hydroxylated monoclinic HfO2(-111), with 2.3 terminal OH and 2.3 bridging OH per nm², gain peak (mostly the O-H stretch of hydrogen-bonded OH bonded to two Hf; the higher in wavenumber of 2 such) in the infrared difference spectrum (after less before, reacting groups only, field normal to the surface, 20 cm-1 line width) of the step O-H* + WF6 → O-WF5* + HF, 1.3 nm² cell / r2SCAN+rVV10 (remark: not checked against measurements; the product may have lower forms) / height-matched single-line IR intensity gained per simulation cell 81 km/mol